| crystal | symmetry | system | theory | remark | result |
|---|---|---|---|---|---|
| CaRuO3 | Pnma | (100) surface, 5.5 Å film | r2SCAN | - | mean distance to the nearest neighbour 1.970 Å; distance between the film's outermost nuclei 4.840 Å; shortest distance between two atoms 1.821 Å |
| GeP3(10-11) slab | R-3m | 5.1 Å slab | PBEsol | - | mean distance to the nearest neighbour 2.268 Å; distance between the film's outermost nuclei 2.824 Å; shortest distance between two atoms 2.206 Å |
| orthorhombic PdSi(100) slab | - | 11.1 Å slab | PBEsol | - | mean distance to the nearest neighbour 2.408 Å; distance between the film's outermost nuclei 10.03 Å; shortest distance between two atoms 2.362 Å |
| MoFeGa | I4mm | (100) surface, 4.3 Å film | PBEsol | doubtful | mean distance to the nearest neighbour 2.371 Å; distance between the film's outermost nuclei 3.482 Å; shortest distance between two atoms 2.171 Å |
| B20 PtAl | P213 | (001) surface, 7.3 Å film | r2SCAN | - | mean distance to the nearest neighbour 2.525 Å; distance between the film's outermost nuclei 5.539 Å; shortest distance between two atoms 2.490 Å |
| InGaAl2Sb4(010) slab | Cm | 4.4 Å slab | PBEsol | - | mean distance to the nearest neighbour 2.642 Å; distance between the film's outermost nuclei 2.952 Å; shortest distance between two atoms 2.602 Å |
| WC-type MoP(11-20) slab | - | 8.1 Å slab | PBE | - | mean distance to the nearest neighbour 2.422 Å; distance between the film's outermost nuclei 6.753 Å; shortest distance between two atoms 2.390 Å |
| NiSi | - | (001) slab, ca. 9 Å thick, outermost nickel exchanged for palladium | PBEsol | - | mean distance to the nearest neighbour 2.338 Å; height between the outermost atoms 7.770 Å; distance from a replaced site to the nearest atom of the rest of the film 2.333 Å |
| Ga4AlN5(100) slab | I-4 | 3.5 Å slab | PBEsol | - | mean distance to the nearest neighbour 1.888 Å; distance between the film's outermost nuclei 2.528 Å; shortest distance between two atoms 1.792 Å |
| Sc4AlGaN6(010) slab | C2/m | 13.8 Å slab | r2SCAN | - | mean distance to the nearest neighbour 2.102 Å; distance between the film's outermost nuclei 12.04 Å; shortest distance between two atoms 1.984 Å |
| TiFe | - | (110) slab, ca. 12 Å thick, outermost iron exchanged for ruthenium | PBEsol | - | mean distance to the nearest neighbour 2.518 Å; height between the outermost atoms 10.56 Å; distance from a replaced site to the nearest atom of the rest of the film 2.509 Å |
| FeNiB | - | (010) slab, thickness ≈ 8 Å, indexed as {100} in the underlying tetragonal cell, Pd substituted for the outermost Fe | PBEsol | - | mean distance to the nearest neighbour 2.025 Å; height between the outermost atoms 6.837 Å; distance from a replaced site to the nearest atom of the rest of the film 2.091 Å |
| TaSeS | - | sheet | PBE | - | mean distance to the nearest neighbour 2.522 Å; height between the outermost atoms 3.484 Å; lattice constant a 5.888 Å; mean distance from S to its 3 nearest neighbours 2.471 Å; mean distance from Se to its 3 nearest neighbours 2.624 Å |
| InAl4P2As3 | R3m | (11-20) surface, 6.0 Å film | PBEsol | - | mean distance to the nearest neighbour 2.410 Å; distance between the film's outermost nuclei 4.896 Å; shortest distance between two atoms 2.326 Å |
| La2YLuO6(11-20) slab | P3m1 | 3.8 Å slab | PBE | - | mean distance to the nearest neighbour 2.165 Å; distance between the film's outermost nuclei 2.256 Å; shortest distance between two atoms 2.081 Å |
| WRuO4(100) slab | Cmmm | 13.6 Å slab | PBE | - | mean distance to the nearest neighbour 1.922 Å; distance between the film's outermost nuclei 13.49 Å; shortest distance between two atoms 1.791 Å |
| Sn2CdSeTe2(010) slab | P21/m | 6.6 Å slab | PBE | - | mean distance to the nearest neighbour 2.769 Å; distance between the film's outermost nuclei 4.944 Å; shortest distance between two atoms 2.541 Å |
| AuGaAl(11-20) slab | R-3m | 4.3 Å slab | PBEsol | - | mean distance to the nearest neighbour 2.584 Å; distance between the film's outermost nuclei 2.244 Å; shortest distance between two atoms 2.556 Å |
| Sr3CrN3(0001) slab | P63/m | 5.2 Å slab | PBE | doubtful | mean distance to the nearest neighbour 2.089 Å; distance between the film's outermost nuclei 2.591 Å; shortest distance between two atoms 1.729 Å |
| AuCu3-type LaPd3(111) slab | - | 9.6 Å slab | PBEsol | - | mean distance to the nearest neighbour 2.855 Å; distance between the film's outermost nuclei 7.525 Å; shortest distance between two atoms 2.833 Å |
| A-type Y2O3(0001) slab | - | 11.8 Å slab | PBE | - | mean distance to the nearest neighbour 2.284 Å; distance between the film's outermost nuclei 10.15 Å; shortest distance between two atoms 2.206 Å |
| CuAl3(010) slab | C2/m | 7.0 Å slab | PBEsol | - | mean distance to the nearest neighbour 2.608 Å; distance between the film's outermost nuclei 5.644 Å; shortest distance between two atoms 2.487 Å |
| Ta2O5 | Pmmn | (010) surface, 6.6 Å film | PBE | - | mean distance to the nearest neighbour 1.939 Å; distance between the film's outermost nuclei 4.569 Å; shortest distance between two atoms 1.891 Å |
| W2SSe3 | C2/m | atomically thin sheet, 2 monolayers | r2SCAN+D3(BJ) | - | mean distance to the nearest neighbour 2.468 Å; height between the outermost atoms 9.808 Å; mean spacing of the layers 6.462 Å |